Calculated properties

r²SCAN+rVV10 run on Ta₅W₄ [#139], (301) surface plane finished: γ_surf = 3.33 J m⁻²
r²SCAN+rVV10 run on ThW₂Si₂C [#123], (001) surface plane finished: γ_surf = 1.99 J m⁻²
DFT-LDA run on Y₂Ir₂Al [#71], (001) surface plane finished: γ_surf = 1.38 J m⁻²
r2SCAN meta-GGA run on barium selenite (BaSeO₃) [#11], (001) surface plane finished: γ_surf = 0.29 J m⁻²